Formula; Space group; Case; Theory; Electronic DOS in a window of about ±0.2 eV centered on the Fermi energy [states/eV per atom]; Average vF [10⁵ m/s]; Spin polarization near EF [%]; Maximum local spin moment [μB]
FeCuZnAl; P4mm; at 8 GPa; RPBE; 0.427; 4.366; -20.07; 2.126